non-polar orthorhombic (Pbcn) HfO2 with uncompensated vacancies on 1.56% of the O sites (clamped to the polar phase's (001) plane at -2% biaxial strain, in its own lowest orientation, Hf32O63 cell) was studied in r2SCAN (remark: not checked against measurements), where its shortest axis of the pseudocubic unit cell equals 4.929 Å, its b$_{pc}$ (a$_{pc}$ ≤ b$_{pc}$ ≤ c$_{pc}$) equals 5.140 Å and its longest pseudocubic axis equals 5.737 Å.
Within LDA, tetragonal-phase Hf$_{0.5}$Zr$_{0.5}$O$_2$ (P42/nmc) with substitutional nitrogen on 3.12% of the anion sublattice and 1.56% of oxygen sites left empty as compensating vacancies (cell and ions relaxed to zero stress, single Hf$_{16}$Zr$_{16}$O$_{61}$N$_2$ SQS cell) (remark: not checked against measurements) is found to have a shortest axis of the pseudocubic unit cell of 5.021 Å, a b$_{pc}$ (a$_{pc}$ ≤ b$_{pc}$ ≤ c$_{pc}$) of 5.025 Å and a longest pseudocubic axis of 5.090 Å.
Within r2SCAN, P42/nmc tetragonal HfO$_2$, Mg on 3.12% of cation sites, compensating O vacancies on 1.56% of O sites (epitaxially strained to the (001) plane of the polar phase at +1% biaxial strain, in its own lowest-energy orientation, single Hf$_{31}$MgO$_{63}$ SQS) (remark: not checked against measurements; the tetragonal cell is distorted, and is tetragonal only on average) is found to have a shortest axis of the pseudocubic unit cell of 5.051 Å, a b$_{pc}$ (a$_{pc}$ ≤ b$_{pc}$ ≤ c$_{pc}$) of 5.078 Å and a longest pseudocubic axis of 5.291 Å.
ZrO$_2$:Sr (6.25 cat%) in the monoclinic P21/c phase with compensating V_O on 3.12% of sites (epitaxially strained to the (001) plane of the polar phase at 0% biaxial strain, in its own lowest-energy orientation, single Zr$_{30}$Sr$_2$O$_{62}$ SQS) was studied in LDA (remark: not checked against measurements), where its shortest axis of the pseudocubic unit cell equals 5.022 Å, its b$_{pc}$ (a$_{pc}$ ≤ b$_{pc}$ ≤ c$_{pc}$) equals 5.233 Å and its longest pseudocubic axis equals 5.266 Å.
Within LDA, polar orthorhombic (Pca21) HfO2 with Ba on 3.12% of the cation sites and compensating vacancies on 1.56% of the O sites (clamped to the polar phase's (111) plane at +1% biaxial strain, in its own lowest orientation, one quasi-random Hf31BaO63 cell) (remark: not checked against measurements) is found to have a shortest axis of the pseudocubic unit cell of 5.000 Å, a b$_{pc}$ (a$_{pc}$ ≤ b$_{pc}$ ≤ c$_{pc}$) of 5.036 Å and a longest pseudocubic axis of 5.225 Å.
Hf$_{0.5}$Zr$_{0.5}$O$_2$ in the tetragonal P42/nmc phase with 12.5% titanium substitution on the cation sublattice (epitaxially strained to the (111) plane of the polar phase at 0% biaxial strain, in its own lowest-energy orientation, single Hf$_{14}$Zr$_{14}$Ti$_4$O$_{64}$ SQS) was studied in r²SCAN+rVV10 (remark: not checked against measurements; the tetragonal cell is distorted, and is tetragonal only on average), where its shortest axis of the pseudocubic unit cell equals 5.040 Å, its b$_{pc}$ (a$_{pc}$ ≤ b$_{pc}$ ≤ c$_{pc}$) equals 5.041 Å and its longest pseudocubic axis equals 5.254 Å.
Within HSE06, HfO$_2$:Ni (6.25 cat%) in the monoclinic P21/c phase with compensating V_O on 3.12% of sites (cell and ions relaxed to zero stress, single Hf$_{30}$Ni$_2$O$_{62}$ SQS cell) (remark: not checked against measurements) is found to have a shortest axis of the pseudocubic unit cell of 5.131 Å, a b$_{pc}$ (a$_{pc}$ ≤ b$_{pc}$ ≤ c$_{pc}$) of 5.157 Å and a longest pseudocubic axis of 5.300 Å.
Within r²SCAN+rVV10, tetragonal (P42/nmc) Hf0.5Zr0.5O2 with Al on 12.5% of the cation sites and W on 6.25% of the cation sites (stress-free, one quasi-random Hf13Zr13Al4W2O64 cell) (remark: not checked against measurements; the tetragonal cell is distorted, and is tetragonal only on average) is found to have a shortest axis of the pseudocubic unit cell of 5.022 Å, a b$_{pc}$ (a$_{pc}$ ≤ b$_{pc}$ ≤ c$_{pc}$) of 5.035 Å and a longest pseudocubic axis of 5.215 Å.
Within LDA, the antipolar Pbca phase of Hf$_{0.5}$Zr$_{0.5}$O$_2$ with In and Ta substituted on 12.5% and 12.5% of the cation sites, respectively (cell and ions relaxed to zero stress, single Hf$_{12}$Zr$_{12}$In$_4$Ta$_4$O$_{64}$ SQS cell) (remark: not checked against measurements) is found to have a shortest axis of the pseudocubic unit cell of 4.959 Å, a b$_{pc}$ (a$_{pc}$ ≤ b$_{pc}$ ≤ c$_{pc}$) of 5.015 Å and a longest pseudocubic axis of 5.183 Å.
Within r²SCAN+rVV10, antipolar orthorhombic HfO$_2$ (Pbca) with 6.25 cat.% Al, 3.12 cat.% Ce and charge-compensating oxygen vacancies (1.56% of O sites) (cell and ions relaxed to zero stress, single Hf$_{29}$Al$_2$CeO$_{63}$ SQS cell) (remark: not checked against measurements) is found to have a shortest axis of the pseudocubic unit cell of 4.995 Å, a b$_{pc}$ (a$_{pc}$ ≤ b$_{pc}$ ≤ c$_{pc}$) of 5.033 Å and a longest pseudocubic axis of 5.199 Å.
Within r²SCAN+rVV10, non-polar orthorhombic (Pbcn) HfO2 with Be on 3.12% of the cation sites and compensating vacancies on 1.56% of the O sites (stress-free, one quasi-random Hf31BeO63 cell) (remark: not checked against measurements) is found to have a shortest axis of the pseudocubic unit cell of 4.913 Å, a b$_{pc}$ (a$_{pc}$ ≤ b$_{pc}$ ≤ c$_{pc}$) of 5.195 Å and a longest pseudocubic axis of 5.694 Å.
tetragonal (P42/nmc) HfO2 with Si on 6.25% of the cation sites (clamped to the polar phase's (001) plane at +2% biaxial strain, in its own lowest orientation, one quasi-random Hf30Si2O64 cell) was studied in r²SCAN+rVV10 (remark: not checked against measurements; the tetragonal cell is distorted, and is tetragonal only on average), where its shortest axis of the pseudocubic unit cell equals 4.993 Å, its b$_{pc}$ (a$_{pc}$ ≤ b$_{pc}$ ≤ c$_{pc}$) equals 5.087 Å and its longest pseudocubic axis equals 5.376 Å.
Within r2SCAN, antipolar Pbca-ZrO$_2$ with 6.25% of the host cations replaced by yttrium and 1.56% of the oxygen sites left vacant to compensate (epitaxially strained to the (111) plane of the polar phase at +2% biaxial strain, in its own lowest-energy orientation, single Zr$_{30}$Y$_2$O$_{63}$ SQS) (remark: not checked against measurements) is found to have a shortest axis of the pseudocubic unit cell of 5.113 Å, a b$_{pc}$ (a$_{pc}$ ≤ b$_{pc}$ ≤ c$_{pc}$) of 5.166 Å and a longest pseudocubic axis of 5.318 Å.
Within LDA, P42/nmc tetragonal HfO$_2$, Al on 6.25% of cation sites, compensating O vacancies on 1.56% of O sites (epitaxially strained to the (001) plane of the polar phase at +2% biaxial strain, in its own lowest-energy orientation, single Hf$_{30}$Al$_2$O$_{63}$ SQS) (remark: not checked against measurements; the tetragonal cell is distorted, and is tetragonal only on average) is found to have a shortest axis of the pseudocubic unit cell of 4.951 Å, a b$_{pc}$ (a$_{pc}$ ≤ b$_{pc}$ ≤ c$_{pc}$) of 5.058 Å and a longest pseudocubic axis of 5.270 Å.
Within r²SCAN+rVV10, monoclinic HfO$_2$ (P21/c) alloyed with La and Nb at 6.25% and 6.25% of the metal sites, respectively (epitaxially strained to the (001) plane of the polar phase at -2% biaxial strain, in its own lowest-energy orientation, single Hf$_{28}$La$_2$Nb$_2$O$_{64}$ SQS) (remark: not checked against measurements) is found to have a shortest axis of the pseudocubic unit cell of 4.957 Å, a b$_{pc}$ (a$_{pc}$ ≤ b$_{pc}$ ≤ c$_{pc}$) of 5.152 Å and a longest pseudocubic axis of 5.363 Å.
tetragonal (P42/nmc) HfO2 with Ti on 12.5% of the cation sites (clamped to the polar phase's (111) plane at 0% biaxial strain, in its own lowest orientation, one quasi-random Hf28Ti4O64 cell) was studied in r²SCAN+rVV10 (remark: not checked against measurements; the tetragonal cell is distorted, and is tetragonal only on average), where its shortest axis of the pseudocubic unit cell equals 5.027 Å, its b$_{pc}$ (a$_{pc}$ ≤ b$_{pc}$ ≤ c$_{pc}$) equals 5.057 Å and its longest pseudocubic axis equals 5.211 Å.